crystal; symmetry; case; method; remark; result
the reaction Rh(C2H4)2(acac)* → Rh(C2H4)2* + acac* on Rh(111) precovered with 10.2 O per nm²; -; 1.57 nm² cell, acac: acetylacetonate; rev-vdW-DF2; this method missed its lab check on clean surfaces' barriers; transition-state energy relative to the gas-phase reactant 0.23 eV
cubic yttrium oxide; Ia-3, cubic; Al_Y–Zr_Y, charge 0, spin 1/2, on the Y site with 6 O at a mean 2.28 Å and the Y site with 6 O at a mean 2.28 Å, about C1 symmetry, nucleus: Y with 6 O at 2.24 to 2.42 Å, with the most spin; DD-PBE0 on HSE06 geometries; -; site spin magnetisation (Voronoi-cell integration) 0.200 electrons
amorphous ternary oxide containing indium and gallium in a mole ratio of 3 to 1; -; "O atom (of a hydroxyl; neighbours In at 2.25 Å (which has 6 O), In at 2.25 Å (6 O), In at 2.63 Å (6 O); H at 0.972 Å; 0.97 Å from the defect) at interstitial H (charge +1; as a hydroxyl; nearest metals Ga at 2.5 Å, In at 2.5 Å, In at 2.6 Å, In at 2.6 Å and In at 3.1 Å)"; LAK with a full core hole on r2SCAN geometries; "such values missed their lab check; a learned potential made the glass"; "O K-edge XANES onset shift (same atom, with defect minus without) 2.29 eV; shift of the intensity-weighted mean energy of the O K-edge absorption vs. the same atom with the defect absent 1.06 eV"
aqueous-phase oxidation of the silicon–germanium bond in Si(GeH₃)₃-GeH₃ (a model cluster for SiGe) using H₂O₂ as the oxidant along with NH₃; -; 3 further explicit waters, etchant at 1 mol/L, its parts already together, multistep oxidation; PBE0-D3(BJ)/SMD//B3LYP-D4; "this method missed its lab check; ωB97M-V's barriers for Ge and SiGe are far above those from measured etch rates"; "activation free energy at 25 °C (largest rise from the reactants or any earlier minimum) 89.8 kJ/mol; log10 of the pseudo-first-order Eyring rate constant per bond in s⁻¹ at 25 °C and 1 mol/L preassociated etchant -2.9"
Pca2_1 Hf₀.₅Zr₀.₅O₂(111) ferroelectric capacitor with Rh(111) electrodes under short-circuit boundary conditions; -; 6 cation planes thick, ordered alloy, fcc Rh strained to fit the film, abrupt single-domain model, polarization counted from cubic fluorite, with 1/2 F added for each outermost cation at its top interface, polarized away from the top interface, planes counted from the interface that the polarization points away from; r2SCAN+rVV10; not checked against measurements; "out-of-plane polar cation–anion displacement in cation layer 1 0.40 angstrom; out-of-plane polar cation–anion displacement in cation layer 2 0.16 angstrom; out-of-plane polar cation–anion displacement in cation layer 3 0.17 angstrom; out-of-plane polar cation–anion displacement in cation layer 4 0.17 angstrom; out-of-plane polar cation–anion displacement in cation layer 5 0.17 angstrom; out-of-plane polar cation–anion displacement in cation layer 6 0.23 angstrom"
single Nb atom on freestanding 1H-WS₂ monolayer with two adjacent S vacancies in the top S layer; -; where it lands from below; r2SCAN+rVV10; this method missed its lab check; h above the central plane of the sheet -3.01 angstrom
Mo(N(CH₃)₂)4* → Mo(N(CH₃)₂)3* + N(CH₃)₂* on C-precovered Mo(321) (7.2 C nm⁻²); -; 1.67 nm² cell; rev-vdW-DF2; "this method missed its lab check on clean surfaces' barriers; the surface itself rearranges"; "reverse Ea relative to isolated adsorbed products 3.03 eV; transition-state energy relative to the gas-phase reactant -4.39 eV"
SnF4(001); -; reaction Sn(Me2amd)2* + F* + H(Me2amd)(g) → Sn(Me2amd)3* + HF(g) (Me2amd = N,N'-dimethylacetamidinate) at a top Sn atom (originally bonded to 6 F), 1.65 nm² cell; RPBE//r2SCAN+rVV10; "not checked against measurements; a state may be metastable"; reaction energy for uptake of the ligand 1.23 eV
amorphous mixed oxide of indium, gallium and zinc in the atomic proportions 2:1:1; -; "O atom (bonded to 3 In and 1 Zn; 3.10 Å from the defect) at an O vacancy with one H 2.2 Å away (charge -1; as H on metal; the missing O was bonded to 1 In and 2 Ga; the metals nearest to the vacant site are Ga at 1.0 Å, Ga at 1.8 Å, In at 2.7 Å, In at 3.0 Å and Zn at 3.4 Å)"; r2SCAN meta-GGA; "such values missed their lab check; a learned potential made the glass; metals trap two of the electrons, and in HSE06 such forms are almost never as stable as charge +1"; "¹⁷O C_Q 1.36 MHz; η (EFG) 0.89"
amorphous ternary oxide containing indium and zinc in a mole ratio of 1 to 2; -; "Zn atom (bonded to 4 O; to 3 O without the defect; 4.00 Å from the defect) at an O vacancy (charge +2; the missing O was bonded to 2 In and 2 Zn; nearest metals In at 2.4 Å, Zn at 2.5 Å, Zn at 2.7 Å, In at 2.8 Å and Zn at 2.9 Å)"; HSE06 on r2SCAN geometries; "such values missed their lab check; a learned potential made the glass; includes a lasting rearrangement of the glass; the sign means little, as η is near 1"; ⁶⁷Zn NMR quadrupolar coupling parameter C_Q 25.7 MHz
OH⁻-induced rupture of the Si–Si bond in the model silicon cluster Si(OH)₃-Si(OH)₃ in water; -; 3 further explicit waters, etchant at 1 mol/L, associative path; LC-ωPBE-D3(BJ)/SMD//B3LYP-D4; this method missed its lab check; G(product complex) − G(separated reactants) at 25 °C -142.0 kJ/mol
SiH2CH3 adsorbed on Ru/Si-terminated CsCl-type RuSi(110) precovered with 3.1 PF3 per nm²; -; 0.97 nm² cell; rev-vdW-DF2; -; "q_Bader(ads) 0.20 e; Δφ on adsorption -0.29 eV; highest adsorbate normal-mode frequency (harmonic approximation) 3045 1/cm"
alpha-Al2O3; R-3c; F on O's site next to interstitial H, net spin 1 μB at charge +3 and 0 μB at charge +2, in a metastable form at charge +3; r2SCAN meta-GGA; "the pair isn't bound at some charges; one charge would lose its carrier to a band; such energies were too low in their lab check"; "vertical emission energy for radiative electron capture at charge state +3 6.35 eV; optical ionization energy (vertical) for hole detrapping from charge +3 0.80 eV"
one H substituting for O in amorphous Ga-Sn-Zn oxide (Ga:Sn:Zn = 1:2:4); -; -; DD-PBE0; "a learned potential made the glass; not checked against measurements; some of its traps are shallow in r2SCAN, and may ionise in a larger cell; at some sites another trap is over 1 eV lower"; "std. dev. of the charge-state transition level ε(+1/-1) over sites 0.24 eV; site-to-site variation (standard deviation) of the +1/-1 level, after any energetically favourable hop at each charge 0.28 eV"
low-cristobalite SiO₂(101) surface with 4.9 F per 100 Å²; -; "etch step (*O)SiF3 + ClF3(g) → *OClF2 + SiF4(g) (ClF3 breaking the last Si-O back bond; once the site has reacted with 2 HF), 1.63 nm² cell"; HSE06-D3(BJ)//r2SCAN+rVV10; -; "computed band gap of the thin slab before the reaction step, including surface states 8.10 eV; vacuum-aligned HOMO level of the starting slab -10.12 eV; E_LUMO (slab, before reaction, vs. vacuum) -2.02 eV"
Co2Si; Pnma; randomly placed Co atoms on Si sites, 12.0 per 100 lattice sites, or 36% of the Si sites, begun with parallel moments; DFT (PBEsol); -; "r.m.s. atomic displacement √⟨u²⟩ relative to the lattice sites 0.09 angstrom; maximum principal strain of any cell against the equal-volume ideal crystal, uncertainty up to 2 percentage points 0.9 %"